First-principles data

When chalcopyrite AgInS2 (space group I-42d) is calculated with DFT-HSE06, the theoretical E_gap is 1.47 eV. Experiment gives it a band gap of 1.87 eV (tetragonal chalcopyrite).
When RhSn8Ge15O48 (space group P1, #1) is calculated with DFT-r2SCAN, the enthalpy of formation is -1.68 eV atom⁻¹.
When Fe2RhPt4Cu(104) (space group P4mm, #99) is calculated with DFT-r2SCAN, the surface energy γ is 1.85 J/m2.
When Sm2Cd7 (space group P-3m1, #164) is calculated with DFT-r2SCAN, the atomic volume is 23.3 Å^3/atom.
When Fe5AlSi4(111) (space group P4/mmm, #123) (no spin) is calculated with DFT-r2SCAN, the surface energy γ is 2.53 J/m2.
We ran r2SCAN+rVV10 on PtIn16Nb15O48 (space group R3, #146) and found that its density is 5.35 g/cm³, its decomposition energy (negative if stable) is 177 meV atom⁻¹, its cohesive energy (E_coh) is 5.80 eV atom⁻¹ and its total DOS at the Fermi energy is 0.05 per eV per atom.
When ThNiAl (space group P-62m) is calculated with r2SCAN, from the Fermi surface, the average plasma frequency ω_p is 2.67 eV.
When LaN2 (space group C2/c, #15) is calculated with DFT-r2SCAN, the enthalpy of formation is -1.05 eV atom⁻¹.
We ran RPBE on Pd5Ag2Sn (space group I4/mmm, #139) (remark: on (114)) and found that its RPBE potential of zero charge U_PZC is -0.09 V and its EDL capacitance calculated with the RPBE functional is 15.8 μF/cm².
When Ga2GeTe (space group I-42d, #122) is calculated with DFT-HSE06, the enthalpy of formation is -0.25 eV atom⁻¹.
When TaSb3O8 (space group Pc) is calculated with r2SCAN+rVV10, the atomic volume is 13.1 Å^3/atom.
We ran DFT-r2SCAN on Gd11InAl20O48 (space group F222, #22) (remark: the magnetic order is undecided) and found that its magnetic moment per atom is 0.09 μB/atom.
We ran DFT-r2SCAN on Zr5GaSn3 (space group P6_3/mcm, #193) and found that its enthalpy of formation is -0.72 eV atom⁻¹.
We ran DFT-r2SCAN on interstitial C in Y5Si3 (space group P63/mcm) and found that its binding energy of a single interstitial C atom is 0.84 eV, its ΔV on adding one C atom is 3.6 Å³ and its M_tot(host cell + one C atom) − M_tot(host cell) is 0.00 μB.
We ran DFT-HSE06 on CaIn2P2 (space group P6_3/mmc, #194) and found that its enthalpy of formation is -0.71 eV atom⁻¹.
We ran DFT-r2SCAN on the (0001) surface of Zr2Se (space group P63/mmc) and found that its work function is 4.85 eV.
When CuGa3As2Te2 (space group P-4m2, #115) is calculated with DFT-r2SCAN, the hydrogenic donor binding energy is 2.9 meV, the effective donor Bohr radius a_D is 172.9 angstrom and the static relative permittivity ε_r screening a point charge is 14.5.
We ran DFT-r2SCAN on a neutral Zn-site vacancy in UNi4Zn (space group F-43m, #216) (Zn-rich) and found that its formation enthalpy is 1.21 eV.
We ran DFT-r2SCAN on the (001) surface of MoAl2 (space group Fddd) and found that its surface energy γ is 2.00 J/m2.
When HfTaGe(210) (space group Pnma, #62) is calculated with DFT-r2SCAN (remark: on (210), next to Ta), the activation barrier E_a for H2(ads) dissociation calculated with the r2SCAN functional is 0.02 eV and the r²SCAN transition state energy for dissociative chemisorption of H2 is -0.64 eV.
When Sc4FeAl3 (space group Im-3m, #229) is calculated with DFT-r2SCAN, the transport spin polarization (negative if minority spins dominate) is -14 %, the smallest principal value of the plasma frequency tensor is 2.88 eV, the ħω_p (largest principal component) is 2.88 eV, the electron mean free path–resistivity product λρ_0 is 23.1 10⁻¹⁶ Ω m², the best-axis ρλ product is 23.1 10⁻¹⁶ Ω m² and the highest ρλ among the transport axes is 23.1 10⁻¹⁶ Ω m².
When Ga4SnSb2Te(100) (space group I-42m, #121) is calculated with r2SCAN+rVV10, the E_vac − E_VBM (semilocal DFT) is 4.24 eV and the electron affinity E_ea calculated with a semilocal XC functional is 3.59 eV.
We ran r2SCAN+rVV10 on Sc2TiPt3 (space group P4/mmm, #123) and found that its atomic volume is 17.0 Å^3/atom.
When Y3ZnN(101) (space group Pnma, #62) is calculated with DFT-r2SCAN, the surface energy γ is 1.26 J/m2.
We ran DFT-r2SCAN on AgCu7Sb8F48 (space group Fm-3m) (remark: the magnetic order is undecided) and found that its magnetic moment per atom is 0.00 μB/atom.
When Cu2CdGeSe3S (space group Cm, #8) is calculated with r2SCAN+rVV10, the atomic volume is 21.9 Å^3/atom.
We ran r2SCAN+rVV10 on AgIn3As2Se2 (space group Fmm2, #42) and found that its shear modulus is 19 GPa and its elastic modulus is 52 GPa.
When BaY2ZnO5 (space group Pnma, #62) is calculated with r2SCAN+rVV10, the density is 6.21 g/cm³, the decomposition energy (negative if stable) is -2 meV atom⁻¹ and the cohesive energy (E_coh) is 6.21 eV atom⁻¹.
We ran DFT-r2SCAN on Sm8Pd7PbSb16 (space group I-4m2, #119) and found that its enthalpy of formation is -0.86 eV atom⁻¹.
When ZrMo2O8 (space group C2/m) is calculated with r2SCAN+D4, the enthalpy of formation is -2.55 eV atom⁻¹.
When LaNi3PdGa (space group P2/m) is calculated with DFT-r2SCAN, the density is 8.78 g/cm³, the decomposition energy (negative if stable) is -11 meV atom⁻¹, the cohesive energy (E_coh) is 4.67 eV atom⁻¹ and the total DOS at the Fermi energy is 0.39 per eV per atom.
We ran DFT-r2SCAN on Th2Al(112) (space group I4/mcm, #140) and found that its work function is 3.27 eV.